First-principles data

SevenNet-0 (machine-learned potential) predicts that Ge substituting for Si (site 1 of 5) in SnSi9 [Cm] (1 in 27) has a substitution energy of -0.03 eV.
HSE06 predicts that a selenium-on-phosphorus substitution (Se_{P}) (site 1 of 2) in LaYIr2P2O2 [P4mm] (1 in 8) has a substitution energy of 0.80 eV.
r2SCAN predicts that a carbon-on-nitrogen substitution (C_{N}) in P4N3Cl11 [R3] (1 in 6) has a substitution energy of 3.48 eV.
BLYP gives an indium-on-palladium substitution (In_{Pd}) (next to 8 Ag and 4 Pd) in Pd4Ag5 [C2/m] (1 in 16) (remark: doubtful: it includes the strain energy of another functional's geometry) a substitution energy of -0.51 eV.
HSE06 predicts that an iridium-on-cobalt substitution (Ir_{Co}) in LaCoAl [Pbcm] (1 in 8) (remark: doubtful: it relaxed to a cell whose proportions differ from the given one's by over 8%) has a substitution energy of -2.19 eV.
r2SCAN+SOC gives an aluminum-on-silicon substitution (Al_{Si}) (site 5 of 5) in Sn3Si5C6Ge2 [P1] (1 in 10) (remark: doubtful: it includes the strain energy of another functional's geometry) a substitution energy of -1.35 eV.
r2SCAN+SOC predicts that a silver-on-gold substitution (Ag_{Au}) in YNiAu [P21/c] (1 in 8) (remark: doubtful: it includes the strain energy of another functional's geometry) has a substitution energy of 0.91 eV.
PET-OMat-S+D3(BJ) (machine-learned potential) predicts that a tin-on-aluminum substitution (Sn_{Al}) in Ga4AlAs5 [I-4] (1 in 4) has a substitution energy of 1.04 eV.
HSE06 predicts that a titanium-on-scandium substitution (Ti_{Sc}) in Y5Sc4In4 [P-1] (1 in 8) (remark: doubtful: it includes the strain energy of another functional's geometry) has a substitution energy of 0.59 eV.
PBEsol predicts that Mn substituting for Zn in kesterite Cu2ZnGeS4 [I-4] (1 in 5) has a substitution energy of 0.64 eV.
r2SCAN+rVV10 predicts that an indium-on-bismuth substitution (In_{Bi}) in bismuth oxyselenide (Bi2O2Se) [I4/mmm] (1 in 10) has a substitution energy of -0.34 eV.
PBEsol predicts that a strontium-on-barium substitution (Sr_{Ba}) (site 2 of 2) in Ba2BiNbO6 [C2/c] (1 in 8) has a substitution energy of 0.11 eV.
PBEsol gives a cadmium-on-silver substitution (Cd_{Ag}) (5-fold site) in BaAg3Sn [I4mm] (1 in 15) a substitution energy of -0.30 eV.
r2SCAN gives Sn substituting for Mo (10-fold site) in MoAl4 [Cm] (1 in 6) a substitution energy of 3.00 eV.
PBEsol gives a rubidium-on-barium substitution (Rb_{Ba}) (12-fold site) in Ba4As [R-3m] (1 in 28) a substitution energy of -0.04 eV.
SCAN+rVV10 gives Se substituting for O (site 2 of 3) in BaSiO3 [P212121] (1 in 24) (remark: doubtful: it includes the strain energy of another functional's geometry) a substitution energy of 3.97 eV.
PET-OMAD-S+D3(BJ) (machine-learned potential) gives a gold-on-copper substitution (Au_{Cu}) in stannite Cu2HgSiTe4 (1 in 8) a substitution energy of 0.37 eV.
MACE-MPA-0 (machine-learned potential) gives Bi substituting for Mg in orthorhombic MgGeN2 [Pna21] (1 in 8) a substitution energy of 4.00 eV.
r2SCAN+rVV10 gives a gallium-on-aluminum substitution (Ga_{Al}) in L21 ZrCo2Al (1 in 8) a substitution energy of 0.30 eV.
PBEsol gives a rhodium-on-indium substitution (Rh_{In}) in cubic indium germanate (1 in 8) a substitution energy of 3.93 eV.
HSE06 gives a gallium-on-germanium substitution (Ga_{Ge}) (site 6 of 8) in SnGe8Si3 [P1] (1 in 16) (remark: doubtful: it includes the strain energy of another functional's geometry) a substitution energy of 0.45 eV.
PET-MAD-S 1.6 (machine-learned potential) predicts that a sulfur-on-arsenic substitution (S_{As}) (site 3 of 4) in Ga6Al2As7Sb [Pmm2] (1 in 14) has a substitution energy of -0.23 eV.
HSE06 gives an indium-on-zinc substitution (In_{Zn}) (next to 8 Ca) in Ca6AuZn5 [C2/m] (1 in 15) (remark: doubtful: it includes the strain energy of another functional's geometry) a substitution energy of -0.69 eV.
optPBE-vdW predicts that Sb substituting for Zn in BaZnP2O7 [P-1] (1 in 4) (remark: doubtful: it includes the strain energy of another functional's geometry) has a substitution energy of 2.96 eV.